First-principles data

oxygen vacancy with 2 incorporated hydrogen atoms near the interface of amorphous HfO2 on amorphous SiO2, a-HfO2 side of interface 1, d = 2.0 Å by HISS (remark: one site in one model; the defect moves or rebonds away from this site; a lower structure may be missing; not checked against measurements) → reaction energy for defect passivation using H2 molecules as source or sink of atoms, Fermi level at the middle of the amorphous HfO2 band gap (exothermic negative) -0.17 eV